Calculated properties

[MACE-MPA-0 (machine-learned potential)] ScInZn2Rh2O8 (C2/m): atomic volume = 12.1 A^3/atom
[HISS+SOC] V2NP (P63/mmc): atomic volume = 10.6 A^3/atom
[HSE06] K₂PtSb₂ (Cmcm, orthorhombic): atomic volume = 33.5 A^3/atom
[rev-vdW-DF2] hafnium disulfide (R-3m, rhombohedral), uniaxial strain ε = +1% along [0001]: atomic volume = 22.9 A^3/atom
[r2SCAN] Hg₂STe (I-42d, tetragonal): atomic volume = 30.4 A^3/atom
[r2SCAN+D3(BJ)+SOC] TaNb2Ag6In3 (Cmmm): atomic volume = 18.1 A^3/atom
[r2SCAN+D3(BJ)-ATM] SnGe2SiTe8 (P-4): atomic volume = 35.4 A^3/atom
[LDA] CsRbIn₂O₂ (Cm, monoclinic): atomic volume = 24.7 A^3/atom
[r2SCAN] TiMoGe2 (Imm2): atomic volume = 15.3 A^3/atom
[rVV10] tungsten oxytribromide (C2/m, monoclinic): atomic volume = 25.2 A^3/atom
[r2SCAN+D3(BJ)-ATM] CaCdSn₂P₄ (I-4, tetragonal): atomic volume = 26.9 A^3/atom
[LDA+SOC] In₃AlN₄ (R3m, rhombohedral): atomic volume = 13.8 A^3/atom
[PBEsol] LaPbO2Cl (P21/m): atomic volume = 22.1 A^3/atom
[SevenNet-l3i5 (machine-learned potential)] cesium hexafluoroiodate(V) (R-3m, rhombohedral): atomic volume = 20.4 A^3/atom
[r2SCAN] HfRh₂Zn (Fm-3m, cubic): atomic volume = 15.1 A^3/atom
[BLYP] Ti₂TaNbN₄ (I4/mmm, tetragonal): atomic volume = 10.7 A^3/atom